Calculated properties

Ni2PtAg3Bi6 (space group R-3), +0.5% biaxial strain in the (0001) plane
functional: PBEsol
mean density of states in a window of roughly ±0.4 eV centred on EF: 0.412 states/eV per atom
strain energy: 0.479 meV per atom
mean biaxial stress (tension positive): 0.639 GPa

monoclinic Y2ScPt6Pd3 (space group No. 12), +1.5% biaxial strain in the (010) plane
functional: HSE06
mean density of states in a window of roughly ±0.4 eV centred on EF: 0.460 states/eV per atom
strain energy: 7.166 meV per atom
mean biaxial stress (tension positive): 4.590 GPa

Zr4Ti4SiGe3 (space group I4mm)
functional: TM
mean density of states in a window of roughly ±0.4 eV centred on EF: 0.821 states/eV per atom

orthorhombic ZrAuAl (space group No. 38)
functional: LDA
mean density of states in a window of roughly ±0.4 eV centred on EF: 0.639 states/eV per atom

La2Ag6AlGa3 (space group P-6m2)
functional: vdW-DF3-opt1
mean density of states in a window of roughly ±0.4 eV centred on EF: 0.587 states/eV per atom

monoclinic Ba3Sc2ZrSO8 (space group No. 12)
functional: r2SCAN
mean density of states in a window of roughly ±0.4 eV centred on EF: 0.518 states/eV per atom
max. Γ phonon freq. (computed cell): 730.9 1/cm

monoclinic CaYAu2Zn2 (space group No. 12)
functional: r2SCAN
mean density of states in a window of roughly ±0.4 eV centred on EF: 0.571 states/eV per atom
max. Γ phonon freq. (computed cell): 191.8 1/cm

Ba4Pt2ZnCuSb4 (space group Imm2)
functional: optB88-vdW
mean density of states in a window of roughly ±0.4 eV centred on EF: 0.259 states/eV per atom

tetragonal VNi2Al2Ga (space group No. 139)
functional: PBEsol
mean density of states in a window of roughly ±0.4 eV centred on EF: 0.523 states/eV per atom
VRH shear modulus G: 70.26 GPa
isotropic Young's modulus in the Voigt–Reuss–Hill (VRH) scheme: 185.1 GPa
max. Γ phonon freq. (computed cell): 389.7 1/cm
mixing energy relative to VNi2Al3 and VNi2Ga3 in the P4/mmm structure: -20.52 meV per atom
ν_VRH: 0.317

orthorhombic Y2MnRe3Al4C2 (space group No. 69), on the lattice of Y2MnFe3Al4C2
functional: PBEsol
mean density of states in a window of roughly ±0.4 eV centred on EF: 0.505 states/eV per atom
spin polarization near the Fermi level: -2.69 %
largest on-site spin moment: 0.917 Bohr magnetons

trigonal TiMoGeC3 (space group No. 156), +0.8% biaxial strain in the (0001) plane
functional: OFR2
mean density of states in a window of roughly ±0.4 eV centred on EF: 0.188 states/eV per atom

TaMoSi4C6 (space group P3m1)
functional: HSE12s
mean density of states in a window of roughly ±0.4 eV centred on EF: 0.229 states/eV per atom